DFT results

PBE0-D3(BJ) gives the gas-phase reaction AlMeCl2(PMe3) → AlMeCl2 + PMe3 an Al-P internuclear distance to the outgoing ligand in the undissociated reactant of 2.432 Å, a cumulative Wiberg-Mayer bond order of the leaving ligand to the remaining fragment of 0.60, a compliance-based force constant of the bond that breaks of 104 N/m, a QTAIM charge of the leaving ligand in the reactant of 0.07 e and a vertical electronic dissociation energy (unrelaxed fragments) of 189 kJ/mol.

PBE0-D3(BJ) gives the gas-phase reaction AlMe3(PH3) → AlMe3 + PH3 an Al-P internuclear distance to the outgoing ligand in the undissociated reactant of 2.581 Å, a cumulative Wiberg-Mayer bond order of the leaving ligand to the remaining fragment of 0.47, a compliance-based force constant of the bond that breaks of 44 N/m, a QTAIM charge of the leaving ligand in the reactant of 0.02 e and a vertical electronic dissociation energy (unrelaxed fragments) of 67 kJ/mol.